Computed values

| Compound | Case | Method | d(Si–Si) at the TS (bond formed) [Å] | TS distance between the H and Si atoms that become bonded [Å] | R(Si-H) in the transition-state geometry, bond broken [Å] | Minimum possible magnitude of the imaginary frequency at the saddle point [cm⁻¹] |
|---|---|---|---|---|---|---|
| clean (001) surface of silicon with 2×1 periodicity | reaction SiH3Cl(g) → SiH2Cl* + H* (dissociative adsorption) at neighbouring atoms of two dimers in one row (bare Si and bare Si), A = 2.36 nm² per surface cell | r²SCAN+rVV10 | 2.93 | 1.82 | 1.63 | 152 |